Calculated properties

Calculations on ZrSeS (P3m1) with revPBE (remark: it relaxed far from the starting structure) yield a formation energy of -1.44 eV/atom.